DFT results

With MGGAC, we obtain for a calcium-for-strontium substitution (site 1 of 2) in Sr8AsP5 (space group I-4, tetragonal) (12.5% Ca) a density of states within about 0.4 eV of the Fermi energy of 0.843 states/eV per atom.

Calculations on CaCu12 (space group C2/m) with vdW-DF yield a density of states within about 0.4 eV of the Fermi energy of 0.300 states/eV per atom.

With r²SCAN, we obtain for a neutral nitrogen self-interstitial in Zr6ScN8 (space group Fm-3m, cubic) (30-atom cell) a density of states within about 0.4 eV of the Fermi energy of 0.180 states/eV per atom.

Calculations on a calcium-for-lanthanum substitution (site 2 of 2) in Pt2CoIrLa6 (space group R3, rhombohedral) (1 in 24) with HSE yield a density of states within about 0.4 eV of the Fermi energy of 0.600 states/eV per atom.

Calculations on V10TiHf (space group C2/m, monoclinic) with GGA-PBEsol yield a density of states within about 0.4 eV of the Fermi energy of 1.605 states/eV per atom and a maximum phonon frequency at Γ (simulation cell) of 262.2 cm^-1.

Calculations on a lead-for-indium substitution in InPd6Mn (space group P4/mmm, tetragonal) (1 in 4) with r²SCAN yield a density of states within about 0.4 eV of the Fermi energy of 0.716 states/eV per atom, a spin polarization ratio near the Fermi energy of -5.80 %, a net spin magnetization integrated over the cell of 18.75 μB and a maximum local spin moment of 4.237 μB.

With GGA-PBEsol, we obtain for D03 Fe3Ga (space group Fm-3m) a density of states within about 0.4 eV of the Fermi energy of 0.992 states/eV per atom, a spin polarization ratio near the Fermi energy of -24.51 % and a maximum local spin moment of 2.412 μB. When Fe3Ga (Fm-3m) is measured, the ordered moment is 1.5 μB (for Fe, 298 K, site A).

Calculations on a gold-for-rhodium substitution (next to 7 Mg, 6 Rh and 1 V) in Rh4VMg3 (space group R-3m, rhombohedral) (1 in 16) with HSE yield a density of states within about 0.4 eV of the Fermi energy of 0.315 states/eV per atom.

With r²SCAN, we obtain for substitutional titanium in hcp Co (space group P6_3/mmc, hexagonal) (1 in 36) (remark: doubtful) a density of states within about 0.4 eV of the Fermi energy of 0.826 states/eV per atom, a spin polarization ratio near the Fermi energy of -66.63 %, a net spin magnetization integrated over the cell of 57.24 μB and a maximum local spin moment of 1.774 μB.

Calculations on a neutral vacant germanium site in Sn4GeSi3 (space group P1, triclinic) (32-atom cell) with r²SCAN yield a density of states within about 0.4 eV of the Fermi energy of 0.180 states/eV per atom.

With HSE, we obtain for PdPt3Y2Ge4 (space group P-4m2, tetragonal) a density of states within about 0.4 eV of the Fermi energy of 0.391 states/eV per atom.

With HSE, we obtain for a vanadium-for-tantalum substitution (site 2 of 2) in GaTa4GeC2 (space group P-6m2, hexagonal) (1 in 16) a density of states within about 0.4 eV of the Fermi energy of 0.319 states/eV per atom.